Relaxed structures from a DFT study of interstitial B at the 90° Shockley partial in C (Fd-3m)

They can include metastable forms and reference structures, such as a clean host or a free molecule. Learned potentials proposed many of the starting structures, and made any amorphous part.

The defect in the dipole's cell (BC576, net moment 1 μB), relaxed in r2SCAN:
577
Lattice="12.3639 -12.4029 0.0097 13.8274 12.4029 -0.0127 0 0 10.0687" pbc="T T T"
C 12.926 -10.567 0.018
C 14.337 -10.038 0.018
C 9.923 -8.509 0.012
C 14.277 -8.496 0.013
C 11.368 -7.986 0.012
C 15.698 -7.967 0.008
C 6.926 -6.456 0.01
C 11.342 -6.435 0.01
C 15.681 -6.445 0.006
C 8.399 -5.918 0.004
C 12.797 -5.925 0.01
C 12.814 -4.381 0.009
C 14.276 -3.88 0.007
C 5.401 -3.848 0.004
C 9.896 -3.839 0.007
C 22.804 -2.385 -0.001
C 9.957 -2.286 0.01
C 14.344 -2.336 0.007
C 15.813 -1.851 0.003
C 2.357 -1.815 0.018
C 11.473 -1.789 0.01
C 16.01 -0.311 0.003
C 2.195 -0.247 0.035
C 11.626 -0.244 0.021
C 17.639 0.151 -0.002
C 0.708 0.266 0.02
C 4.98 0.316 0.047
C 13.114 0.258 0.011
C 17.757 1.705 0.012
C 13.257 1.804 0.01
C 22.39 1.798 0.003
C 4.834 1.89 0.007
C 8.998 1.931 0.017
C 19.333 2.224 0.021
C 14.752 2.307 0.01
C 23.822 2.344 0
C 10.431 2.379 0.007
C 19.291 3.812 0.006
C 10.486 3.905 0.002
C 14.823 3.854 0.007
C 11.933 4.398 0.003
C 16.312 4.355 0.008
C 20.776 4.366 0.003
C 11.953 5.932 0
C 16.323 5.916 0.004
C 9.077 6.437 -0.004
C 13.399 6.443 0.001
C 17.792 6.439 0.004
C 9.07 7.945 -0.005
C 13.379 7.986 -0.002
C 17.768 8.007 -0.001
C 10.489 8.482 -0.007
C 14.818 8.506 -0.001
C 14.753 10.054 0
C 11.841 10.559 -0.01
C 8.774 0.448 0.175
C 7.273 0.458 0.843
C 6.947 1.944 1.138
C 7.661 -3.812 1.235
C 20.698 -2.459 1.247
C 7.672 -2.232 1.205
B 20.483 0.201 1.195
C 8.327 2.476 1.247
C 5.48 4.455 1.228
C 10.758 -10.576 1.274
C 12.18 -10.047 1.276
C 12.111 -8.501 1.272
C 16.424 -8.473 1.261
C 9.171 -7.993 1.272
C 13.544 -7.983 1.271
C 9.143 -6.433 1.267
C 13.521 -6.444 1.269
C 17.837 -6.445 1.25
C 19.28 -5.959 1.257
C 6.183 -5.937 1.27
C 10.608 -5.915 1.27
C 14.961 -5.936 1.266
C 19.28 -4.461 1.26
C 10.619 -4.36 1.269
C 14.976 -4.409 1.266
C 6.17 -4.347 1.26
C 20.715 -3.962 1.26
C 12.1 -3.859 1.269
C 16.416 -3.924 1.263
C 16.459 -2.404 1.263
C 3.128 -2.322 1.276
C 12.166 -2.313 1.271
C 17.88 -1.975 1.274
C 22.084 -1.879 1.261
C 4.588 -1.762 1.284
C 13.653 -1.812 1.267
C 9.261 -1.738 1.251
C 13.792 -0.268 1.263
C 21.973 -0.326 1.263
C 4.436 -0.2 1.345
C 9.514 -0.188 1.313
C 15.292 0.23 1.254
C 2.892 0.291 1.306
C 10.97 0.284 1.285
C 24.745 0.257 1.26
C 11.102 1.833 1.27
C 15.457 1.773 1.26
C 20.133 1.765 1.274
C 2.714 1.854 1.27
C 12.567 2.33 1.267
C 17.002 2.255 1.261
C 21.603 2.318 1.267
C 4.101 2.401 1.26
C 17.047 3.821 1.262
C 12.638 3.873 1.262
C 21.543 3.867 1.263
C 8.346 3.961 1.254
C 18.545 4.326 1.268
C 9.784 4.43 1.258
C 14.106 4.378 1.262
C 9.796 5.943 1.257
C 14.126 5.925 1.26
C 18.54 5.918 1.263
C 11.233 6.448 1.256
C 15.588 6.438 1.26
C 11.216 7.979 1.254
C 15.565 7.993 1.258
C 12.642 8.501 1.255
C 17.02 8.526 1.259
C 12.582 10.044 1.252
C 13.998 10.571 1.256
C 13.855 12.142 1.259
C 18.101 -0.495 1.389
C 19.503 -0.503 2.09
C 7.37 -0.158 2.317
C 6.206 2.469 2.434
C 12.93 -10.566 2.535
C 14.339 -10.036 2.536
C 9.924 -8.51 2.532
C 14.278 -8.496 2.53
C 11.37 -7.986 2.532
C 15.7 -7.973 2.525
C 6.924 -6.459 2.53
C 11.342 -6.436 2.529
C 15.681 -6.45 2.524
C 8.396 -5.916 2.523
C 12.797 -5.926 2.528
C 17.116 -5.949 2.517
C 12.813 -4.382 2.528
C 17.121 -4.444 2.522
C 8.395 -4.335 2.513
C 18.56 -3.985 2.527
C 14.274 -3.881 2.526
C 5.432 -3.819 2.524
C 9.89 -3.833 2.528
C 18.558 -2.51 2.523
C 22.809 -2.385 2.514
C 9.94 -2.276 2.533
C 14.337 -2.34 2.528
C 5.389 -2.221 2.516
C 19.941 -1.985 2.458
C 15.794 -1.852 2.525
C 2.35 -1.817 2.53
C 11.465 -1.785 2.535
C 7.019 -1.698 2.452
C 15.912 -0.3 2.525
C 24.079 -0.272 2.527
C 2.191 -0.246 2.541
C 11.617 -0.242 2.549
C 17.355 0.151 2.53
C 22.598 0.23 2.51
C 0.715 0.266 2.527
C 13.111 0.26 2.535
C 17.672 1.704 2.524
C 13.256 1.805 2.525
C 22.386 1.798 2.521
C 4.809 1.94 2.526
C 8.966 1.88 2.516
C 19.324 2.195 2.536
C 14.751 2.308 2.52
C 23.823 2.343 2.523
C 10.416 2.356 2.523
C 19.285 3.799 2.538
C 10.478 3.895 2.518
C 14.823 3.855 2.519
C 6.202 3.965 2.47
C 11.93 4.392 2.518
C 16.312 4.356 2.518
C 20.774 4.36 2.523
C 7.632 4.455 2.504
C 11.95 5.928 2.515
C 16.325 5.92 2.516
C 7.636 5.956 2.512
C 9.076 6.449 2.516
C 13.398 6.44 2.516
C 17.799 6.445 2.518
C 9.067 7.962 2.514
C 13.378 7.984 2.513
C 17.778 8.024 2.515
C 10.49 8.485 2.512
C 14.817 8.504 2.515
C 14.75 10.052 2.514
C 11.846 10.559 2.511
C 8.821 0.319 2.554
C 5.03 0.444 2.699
C 19.374 -0.18 3.408
C 6.521 0.453 3.377
C 6.85 1.932 3.67
C 10.76 -10.58 3.794
C 12.182 -10.048 3.795
C 12.112 -8.502 3.791
C 16.423 -8.467 3.788
C 9.168 -8.001 3.791
C 13.546 -7.983 3.79
C 9.139 -6.437 3.785
C 13.522 -6.442 3.787
C 17.841 -6.443 3.771
C 19.284 -5.951 3.781
C 6.18 -5.939 3.786
C 10.606 -5.919 3.786
C 14.965 -5.932 3.784
C 6.168 -4.35 3.78
C 10.618 -4.363 3.785
C 14.98 -4.402 3.785
C 19.284 -4.449 3.786
C 12.099 -3.861 3.786
C 16.426 -3.913 3.783
C 20.707 -3.93 3.78
C 7.656 -3.813 3.771
C 16.473 -2.385 3.788
C 20.69 -2.396 3.783
C 3.118 -2.332 3.782
C 12.166 -2.315 3.788
C 7.664 -2.229 3.753
C 17.913 -1.943 3.789
C 22.08 -1.876 3.763
C 4.556 -1.763 3.78
C 13.65 -1.812 3.787
C 9.221 -1.739 3.811
C 18.004 -0.395 3.785
C 13.783 -0.264 3.791
C 21.951 -0.314 3.757
C 4.288 -0.193 3.842
C 15.256 0.236 3.786
C 2.844 0.286 3.809
C 10.92 0.29 3.82
C 24.766 0.252 3.776
C 11.092 1.834 3.788
C 15.436 1.782 3.781
C 2.71 1.858 3.788
C 12.564 2.329 3.782
C 16.968 2.276 3.776
C 21.612 2.302 3.797
C 4.102 2.417 3.787
C 8.292 2.395 3.757
C 17.032 3.833 3.777
C 8.329 3.924 3.763
C 12.637 3.873 3.778
C 21.533 3.858 3.785
C 18.532 4.338 3.784
C 9.775 4.413 3.772
C 14.105 4.377 3.777
C 5.484 4.452 3.75
C 9.79 5.935 3.771
C 14.125 5.923 3.775
C 18.534 5.922 3.777
C 11.232 6.44 3.771
C 15.586 6.436 3.775
C 11.217 7.968 3.767
C 15.563 7.99 3.773
C 12.645 8.495 3.77
C 17.015 8.521 3.772
C 12.587 10.038 3.768
C 14.004 10.569 3.773
C 13.873 12.141 3.775
C 9.367 -0.193 3.859
C 20.135 1.756 3.868
C 20.506 0.194 4.138
C 6.428 -0.178 4.831
C 14.279 -8.493 5.048
C 11.366 -7.99 5.05
C 15.701 -7.963 5.044
C 6.92 -6.461 5.047
C 11.339 -6.438 5.046
C 15.686 -6.438 5.042
C 8.394 -5.924 5.04
C 12.796 -5.925 5.046
C 17.126 -5.933 5.034
C 12.812 -4.381 5.045
C 17.14 -4.415 5.04
C 8.398 -4.347 5.029
C 14.275 -3.877 5.044
C 18.588 -3.931 5.047
C 5.4 -3.848 5.038
C 9.893 -3.841 5.042
C 22.816 -2.414 5.025
C 5.34 -2.293 5.029
C 9.955 -2.286 5.045
C 14.339 -2.335 5.045
C 11.47 -1.789 5.045
C 15.802 -1.84 5.043
C 6.795 -1.724 4.964
C 15.934 -0.289 5.04
C 24.093 -0.285 5.024
C 17.427 0.194 5.036
C 22.641 0.19 5.004
C 13.103 0.26 5.047
C 17.663 1.741 5.029
C 13.251 1.806 5.044
C 22.381 1.767 5.05
C 4.835 1.891 5.042
C 14.743 2.312 5.041
C 23.819 2.334 5.046
C 6.208 2.449 4.967
C 10.431 2.379 5.04
C 19.263 3.818 5.048
C 10.486 3.905 5.035
C 14.818 3.857 5.039
C 6.198 3.954 4.998
C 7.632 4.443 5.018
C 11.934 4.398 5.035
C 16.305 4.359 5.038
C 20.759 4.354 5.041
C 7.636 5.946 5.023
C 11.954 5.931 5.032
C 16.32 5.918 5.036
C 9.075 6.444 5.027
C 13.4 6.441 5.033
C 17.79 6.44 5.036
C 9.067 7.96 5.031
C 13.38 7.983 5.031
C 17.767 8.007 5.032
C 10.495 8.47 5.02
C 14.82 8.504 5.033
C 14.755 10.051 5.034
C 11.85 10.546 5.022
C 12.931 -10.567 5.056
C 14.34 -10.037 5.055
C 9.916 -8.519 5.051
C 18.623 -2.401 5.062
C 20.069 -1.921 5.123
C 2.359 -1.816 5.052
C 2.2 -0.247 5.072
C 11.622 -0.243 5.056
C 0.718 0.265 5.059
C 4.981 0.316 5.082
C 8.998 1.93 5.051
C 19.248 2.239 5.069
C 8.775 0.448 5.209
C 20.431 -0.437 5.506
C 7.273 0.458 5.877
C 7.671 -2.232 6.239
C 21.907 -0.445 6.159
C 6.947 1.944 6.173
C 10.758 -10.584 6.309
C 12.181 -10.05 6.31
C 12.111 -8.503 6.307
C 16.425 -8.473 6.295
C 9.152 -8.023 6.306
C 13.545 -7.982 6.305
C 9.129 -6.447 6.301
C 13.523 -6.441 6.303
C 17.839 -6.444 6.285
C 19.282 -5.961 6.291
C 6.179 -5.936 6.304
C 10.602 -5.924 6.304
C 14.967 -5.929 6.3
C 19.286 -4.464 6.298
C 10.614 -4.364 6.303
C 14.984 -4.396 6.3
C 6.168 -4.346 6.294
C 20.717 -3.974 6.321
C 12.097 -3.861 6.304
C 16.433 -3.901 6.297
C 7.66 -3.812 6.269
C 20.717 -2.485 6.347
C 16.486 -2.365 6.297
C 3.128 -2.323 6.311
C 12.163 -2.314 6.307
C 17.932 -1.889 6.3
C 22.115 -1.947 6.292
C 4.588 -1.762 6.319
C 13.648 -1.81 6.304
C 9.26 -1.738 6.286
C 13.779 -0.263 6.306
C 18.051 -0.327 6.277
C 9.514 -0.188 6.349
C 15.261 0.239 6.3
C 24.746 0.247 6.29
C 2.894 0.291 6.342
C 10.97 0.284 6.322
C 11.102 1.834 6.305
C 15.438 1.784 6.302
C 2.716 1.854 6.305
C 21.546 2.222 6.305
C 12.567 2.331 6.304
C 16.968 2.282 6.304
C 4.102 2.401 6.294
C 8.328 2.475 6.281
C 17.03 3.836 6.301
C 21.497 3.821 6.297
C 12.638 3.873 6.298
C 8.347 3.96 6.287
C 18.528 4.344 6.307
C 9.785 4.428 6.29
C 14.105 4.378 6.298
C 5.481 4.455 6.262
C 9.798 5.94 6.289
C 14.125 5.924 6.295
C 18.532 5.925 6.298
C 11.235 6.444 6.29
C 15.587 6.438 6.295
C 11.219 7.971 6.288
C 15.564 7.992 6.293
C 12.645 8.494 6.289
C 17.019 8.525 6.293
C 12.586 10.035 6.286
C 14 10.567 6.29
C 13.858 12.138 6.294
C 4.437 -0.2 6.38
C 19.89 1.703 6.359
C 19.51 0.159 6.467
C 7.37 -0.158 7.352
C 17.118 -5.946 7.548
C 8.394 -4.337 7.547
C 18.565 -3.974 7.547
C 7.018 -1.697 7.486
C 24.045 -0.288 7.525
C 17.393 0.18 7.533
C 22.524 0.201 7.496
C 22.354 1.766 7.538
C 23.808 2.327 7.545
C 6.206 2.468 7.468
C 6.202 3.962 7.503
C 7.632 4.451 7.538
C 7.637 5.949 7.545
C 13.378 7.983 7.55
C 14.75 10.05 7.549
C 11.847 10.549 7.543
C 12.929 -10.568 7.569
C 14.339 -10.036 7.57
C 9.912 -8.523 7.562
C 14.278 -8.496 7.563
C 11.364 -7.992 7.563
C 15.7 -7.972 7.558
C 6.92 -6.461 7.561
C 11.339 -6.44 7.561
C 15.683 -6.447 7.556
C 8.392 -5.92 7.556
C 12.796 -5.927 7.561
C 12.813 -4.382 7.56
C 17.127 -4.437 7.551
C 14.276 -3.877 7.558
C 5.431 -3.818 7.558
C 9.888 -3.834 7.562
C 18.579 -2.491 7.551
C 22.82 -2.404 7.558
C 9.939 -2.276 7.567
C 14.342 -2.335 7.559
C 5.388 -2.22 7.551
C 19.966 -1.962 7.613
C 2.349 -1.818 7.565
C 11.465 -1.785 7.57
C 15.802 -1.84 7.555
C 15.934 -0.29 7.555
C 2.189 -0.247 7.576
C 11.618 -0.242 7.588
C 0.711 0.264 7.562
C 8.821 0.319 7.589
C 13.113 0.261 7.578
C 17.659 1.734 7.581
C 13.257 1.806 7.566
C 4.809 1.939 7.56
C 8.966 1.88 7.551
C 19.254 2.245 7.604
C 14.752 2.309 7.566
C 10.416 2.356 7.559
C 19.264 3.82 7.579
C 10.478 3.894 7.552
C 14.822 3.857 7.56
C 11.93 4.392 7.555
C 16.309 4.359 7.562
C 20.76 4.353 7.557
C 11.951 5.928 7.552
C 16.323 5.922 7.556
C 9.08 6.434 7.55
C 13.398 6.44 7.552
C 17.797 6.449 7.555
C 9.075 7.935 7.556
C 17.777 8.025 7.55
C 10.495 8.47 7.551
C 14.816 8.503 7.55
C 5.03 0.443 7.733
C 19.649 -0.47 7.83
C 6.52 0.453 8.411
C 18.146 -0.468 8.655
C 6.85 1.932 8.704
C 10.75 -10.582 8.819
C 12.177 -10.051 8.823
C 12.109 -8.504 8.822
C 16.422 -8.469 8.821
C 9.166 -8.002 8.819
C 13.544 -7.984 8.821
C 9.139 -6.437 8.815
C 13.521 -6.444 8.819
C 17.839 -6.447 8.803
C 19.28 -5.958 8.81
C 6.181 -5.936 8.82
C 10.606 -5.918 8.818
C 14.963 -5.934 8.816
C 19.281 -4.461 8.812
C 10.619 -4.363 8.818
C 14.979 -4.404 8.815
C 6.169 -4.349 8.814
C 20.717 -3.969 8.817
C 12.1 -3.86 8.819
C 16.423 -3.916 8.81
C 7.657 -3.812 8.805
C 20.694 -2.471 8.822
C 16.473 -2.39 8.809
C 3.118 -2.331 8.817
C 12.169 -2.315 8.822
C 7.664 -2.228 8.787
C 17.906 -1.951 8.789
C 22.074 -1.885 8.804
C 4.556 -1.763 8.815
C 13.657 -1.811 8.82
C 9.221 -1.739 8.845
C 13.803 -0.266 8.831
C 21.938 -0.313 8.778
C 15.302 0.234 8.828
C 20.476 0.169 8.819
C 2.842 0.285 8.843
C 24.732 0.253 8.799
C 20.137 1.73 8.835
C 11.093 1.834 8.824
C 15.456 1.778 8.83
C 2.709 1.857 8.822
C 12.566 2.329 8.82
C 16.987 2.264 8.835
C 21.597 2.301 8.812
C 4.101 2.416 8.821
C 8.291 2.394 8.792
C 17.04 3.83 8.826
C 8.329 3.923 8.797
C 12.637 3.873 8.816
C 21.534 3.857 8.811
C 18.535 4.348 8.826
C 5.483 4.449 8.783
C 9.776 4.409 8.808
C 14.106 4.377 8.816
C 9.793 5.927 8.808
C 14.125 5.924 8.813
C 18.534 5.926 8.816
C 11.232 6.439 8.81
C 15.586 6.437 8.813
C 11.218 7.969 8.808
C 15.562 7.99 8.81
C 12.644 8.497 8.807
C 17.015 8.521 8.809
C 12.585 10.042 8.805
C 14.001 10.57 8.807
C 13.857 12.14 8.803
C 4.287 -0.194 8.876
C 9.367 -0.193 8.894
C 10.921 0.29 8.856
C 6.428 -0.178 9.866
C 6.795 -1.724 9.998
C 20.071 -0.478 10.019
C 6.207 2.449 10.001
C 6.197 3.953 10.032
C 17.119 -5.943 10.065
C 17.127 -4.433 10.068
C 8.401 -4.344 10.062
C 18.568 -3.956 10.069
C 18.581 -2.454 10.067
C 5.341 -2.293 10.064
C 20.004 -1.952 10.056
C 24.072 -0.271 10.061
C 22.61 0.226 10.058
C 7.63 4.443 10.053
C 7.635 5.945 10.057
